DFT results

HSE06-D3(BJ)//r²SCAN+rVV10 predicts that the etch step (*O)2SiF2 + HF(g) + H2O(g) → (*O)SiF3 + *OH + H2O(g) (HF breaking the Si-O back bond, with H2O as the proton's relay) on amorphous SiO2 slab with an areal density of 4.1 OH per nm² (one Si at the site coordinated before the step to F at 1.58 and 1.58 Å and O at 1.59 and 1.61 Å, 1.45 nm² simulation cell) (remark: r2SCAN+rVV10 missed its lab check on barriers; one patch of a glass that a learned potential made; one site of one small amorphous model; the reference surface relaxed to a lower form; the surface is metastable, as it has a lower form) has an intrinsic barrier from the adsorbed state of 0.77 eV, an E_TS − E_separated reactants of -0.44 eV and a backward barrier from an intermediate of 0.73 eV. HSE06 hybrid DFT predicts that Cr on Hf's site in HfZrO4 (P-1) (an ordered alloy) (remark: this method missed its lab check on levels) has a free-to-bound emission linewidth at 300 K (electron capture in charge state 0) of 0.77 eV. r2SCAN meta-GGA predicts that an In atom (bonded to 4 O and 1 H; to 5 O without the defect; 2.17 Å from the defect) at an O vacancy holding two H (charge +2; as one H on metal and a hydroxyl; the missing O was bonded to 2 In and 1 Ga; nearest metals Ga at 1.8 Å, In at 2.2 Å, In at 2.4 Å, Ga at 3.4 Å and Zn at 3.5 Å) in amorphous In-Ga-Zn-O (In:Ga:Zn = 3:1:2) (remark: such values missed their lab check, which had only other elements; a learned potential made the glass) has a ¹¹⁵In NMR quadrupolar coupling parameter C_Q of 133 MHz and a quadrupole asymmetry parameter η of 0.89. transition-state theory on HSE06-D3(BJ)//r²SCAN+rVV10 predicts that the reaction [C5H7O2]* + WCl5 → Cl* + [C5H7O2]WCl4* at a full inhibitor layer of acetylacetone (enol) (bound by Hacac + OH* → C5H7O2* + H2O; 3.6 per nm²), less one molecule per cell, on amorphous Al2O3 with 7.2 OH per 100 Å² of surface (1.11 nm² periodic slab, gas held at 10 Pa) (remark: not checked against measurements; a surface atom is drawn up, over an unknown barrier; from a constrained structure, not a true saddle; includes a rearrangement of the surface; one patch of a glass that a learned potential made; the product can fall back, so it assumes a further step that takes 1 s; the slab has a lower form; with estimated vibrations) has a log10(net TOF / s⁻¹) at 250 °C, without competing reactions of -1.3, a log10(net TOF / s⁻¹) at 400 °C, without competing reactions of -4.2 and a log10(net TOF / s⁻¹) at 550 °C, without competing reactions of -6.0. PBE0-D3(BJ) on r²SCAN+rVV10 geometries gives one N2 molecule in non-crystalline SiBCN with 8 atom % H (represented by Si28B24N54C8H10) (deepest energy well in a single cell, centered 3.06 Å from the closest atom of the undisturbed matrix, with a closest contact of 2.64 Å between N and H) (remark: not checked against measurements; the glass is a bond-switching model; for the intact gas, which may also react with the glass) a solution energy (relative to the free gas, negative if bound) of -0.37 eV. PBEsol (partly with r²SCAN force constants) + T-matrix and Boltzmann transport predicts that a Ru substitutional on Si in 3C-silicon carbide (zero net charge) (remark: the same calculation in r2SCAN missed its lab check; may not be converged in the phonon mesh; from a small supercell, whose images affect the defect strongly) has a number density of defects degrading the 300 K lattice thermal conductivity by 10% of 1.9e+18 per cm³ and a number density of defects degrading the 300 K lattice thermal conductivity by 50% of 6e+19 per cm³. PBE0-D3(BJ)//ωB97X-D3(BJ) gives gaseous SnMe(NH2)2 (name: diamido(methyl)tin) (remark: not checked against measurements) a vertical IE of 7.13 eV, an IP_ad of 6.31 eV, a vertical EA of 1.02 eV, an EA_ad of 1.68 eV and an E(neutral) − E(anion) at the anion's equilibrium geometry of 2.39 eV. r²SCAN ΔSCF on r²SCAN+rVV10 geometries gives a surface Hf atom (bonded to 6 O, and to N of the adsorbate; 0.8 Å below the adsorbate-free surface's top heavy atom) beside intact adsorbed SiMe2(NMe2)2 on pristine (-111) facet of m-HfO2 (coverage = 0.76/nm2) (remark: its lab check passed, but had no case like this; its calibration, in a metal, may not carry over; at best metastable, as a reacted form is lower; less sure for a transition metal in a compound) a Hf 4f7/2 binding energy (referenced to the vacuum level of the adsorbate-free surface, calibrated to one measured line) of 21.44 eV.